Computed values

At the DD-PBE0 on HSE06 geometries level, substitutional As on the Si site complexed with substitutional N on the C site in 4H-SiC (4H polytype, charge +1, spin 1/2, on the hexagonal site of C and the quasi-cubic site of Si, about Cs symmetry, nucleus: C with 4 Si at 1.88 to 1.89 Å, 4.69 Å from the atom with the most spin) shows an isotropic ¹³C hyperfine coupling a of 14.4 MHz, an axial ¹³C hyperfine coupling b (A∥ = a + 2b) of 1.68 MHz and a net spin on the atom (in its Voronoi cell) of 0.017 electrons.

According to HSE, a substitutional As dopant in C in Fd3̄m, No. 227 (charge 0, spin 1/2, about C3v symmetry, nucleus: C with 4 C at 1.54 Å, 4.64 Å from the atom with the most spin, mean of 3 alike) (remark: the cell is far too small for this state) has an isotropic ¹³C hyperfine coupling a of 31.2 MHz, an axial ¹³C hyperfine coupling b (A∥ = a + 2b) of 0.22 MHz, a net spin on the atom (in its Voronoi cell) of 0.006 electrons, a net s spin on the atom (in its PAW sphere) of 0.004 electrons and a net p spin on the atom (in its PAW sphere) of 0.001 electrons.